Calculated properties

When HgSn2Pb2S5 (Cm) (Cm configuration, 62% heteroatomic pairs) is calculated with GGA-PBEsol, the energy difference ΔE with respect to the Cm arrangement having 14% dissimilar-atom pairs is 0.008 meV per atom.